First-principles data

Q: What does HSEsol give for a two-dimensional structure of Bi$_2$SSeI$_2$ [Pm, monoclinic] (2 layers thick)?
A: The calculated band gap is 2.01 eV.

Q: What does DFT (r2SCAN) give for a ZnRhSr$_2$(11$\bar{2}$0) slab [R3m, rhombohedral] (4.3 Å thick)?
A: The calculated band gap is 0.00 eV.

Task: estimate the hybrid DFT (HSE06) result for Ti$_2$FeSi$_2$ [P4/mbm, tetragonal].
Answer: calculated band gap 0.00 eV

Q: What does hybrid DFT (HSE06) give for monoclinic GaAlIn8P4Sb6 [C2, No. 5]?
A: The calculated band gap is 0.47 eV.